First-principles data

Task: estimate the HSE06 hybrid DFT result for CsNaBi2Ti4O12 (Amm2) (-1.5% biaxial strain in the (001) plane).
Answer: theoretical band gap 4.14 eV

Task: estimate the HSE06+D3 result for C10H9ClN2O (P-1).
Answer: theoretical band gap 4.13 eV

Task: estimate the DFT-LDA result for Y6Al2CN (P4/mmm).
Answer: theoretical band gap 0.00 eV

Q: What does MS-PBEl give for RuCo2CuAl4 (I4/mmm) (+1.5% biaxial strain in the (001) plane, other dimensions held)?
A: The theoretical band gap is 0.00 eV.

As measured, AgSbS2 (C2/c) has a band gap of 1.7 eV (miargyrite).
Task: estimate the mBJ result for monoclinic silver antimony sulfide (C2/c) (started as Cc).
Answer: theoretical band gap 1.74 eV

Q: What does DFT (PBEsol) give for Co5Au (Cmmm) (on the lattice of Pd5Au)?
A: The theoretical band gap is 0.00 eV.

Task: estimate the HSE06 hybrid DFT result for HfZrB4 (P6/mmm) (-1% biaxial strain in the (10-10) plane).
Answer: theoretical band gap 0.00 eV

Task: estimate the PBEsol+SOC result for La3O8 (P-62m).
Answer: theoretical band gap 0.00 eV

Q: What does HSE06+D3(BJ) give for La6SiC2I6 (C2/m) (on the lattice of Y6SiC2I6)?
A: The theoretical band gap is 0.40 eV.

Task: estimate the r²SCAN0 result for Sb3P5O14 (P-1).
Answer: theoretical band gap 4.74 eV

Measurements on Cd0.75Hg0.25Te (alloy, F-43m) find an optical gap of 1.03 eV (film, electrodeposited, annealed at 300 C, optical absorption).
Task: estimate the DFT (PBEsol) result for Cd3HgTe4 (Fmm2) (remark: doubtful: it relaxed to a cell whose proportions differ from the given one's by over 8%).
Answer: theoretical band gap 0.26 eV

Q: What does PBEsol+DMFT give for Ta3Cr2 (I4/mmm) (+1.2% biaxial strain in the (001) plane)?
A: The theoretical band gap is 0.00 eV.

Q: What does GW (G0W0 from r²SCAN) give for LaAuSeSO8 (P3m1)?
A: The theoretical band gap is 4.07 eV.

Q: What does SCAN give for InGa3BAs5 (R3m) (at 6 GPa)?
A: The theoretical band gap is 0.00 eV.

Task: estimate the GW (G0W0 from r²SCAN) result for barium platinate (P6322).
Answer: theoretical band gap 3.93 eV

Task: estimate the HSE06 hybrid DFT result for CaNiCoC2 (I-4m2).
Answer: theoretical band gap 0.00 eV

Q: What does B3LYP give for C6H8O2 (C2/c)?
A: The theoretical band gap is 3.93 eV.

Task: estimate the optB88-vdW result for ZrSnSe2Te2 (P-3m1) (on the lattice of ZrPtSe2Te2).
Answer: theoretical band gap 0.00 eV

Q: What does vdW-DF give for BaIrAlO6 (P-31m)?
A: The theoretical band gap is 0.00 eV.

Task: estimate the r²SCAN-L result for SrNiGa3 (I4mm).
Answer: theoretical band gap 0.00 eV

Task: estimate the PBEsol0 result for C18H16N2O4 (P-1).
Answer: theoretical band gap 4.19 eV

Task: estimate the DFT (PBEsol) result for Mn3FeCo2Ni6 (Pmm2).
Answer: theoretical band gap 0.00 eV

Task: estimate the HSE06+D3(BJ) result for C11H17NO3 (P1) (+1.5% uniaxial strain along [001]).
Answer: theoretical band gap 5.68 eV

Task: estimate the DFT (PBEsol) result for MgZr6Al (Amm2).
Answer: theoretical band gap 0.00 eV

Task: estimate the HSE06 hybrid DFT result for Tl2RuCl2Br4 (C2/m).
Answer: theoretical band gap 1.07 eV

Q: What does HSE06 hybrid DFT give for Ca2Au3P (R-3m)?
A: The theoretical band gap is 0.00 eV.

Task: estimate the MN12-SX result for BaSr3Hf4O12 (Amm2).
Answer: theoretical band gap 5.62 eV

Q: What does rMS-RPBEl give for Sc3Te4 (C2/m)?
A: The theoretical band gap is 0.00 eV.

Q: What does LDA (VWN) give for RuAgCo (Pmm2) (on the lattice of RuIrCo)?
A: The theoretical band gap is 0.00 eV.

Task: estimate the vdW-DF2 result for Ba2Lu2O5 (C2/m).
Answer: theoretical band gap 3.21 eV

Q: What does HSE06 hybrid DFT give for K4InBrCl4 (Cm) (+1.2% biaxial strain in the (001) plane)?
A: The theoretical band gap is 4.07 eV.

Q: What does evGW@r²SCAN give for Mg3BN3 (P4/mmm)?
A: The theoretical band gap is 2.06 eV.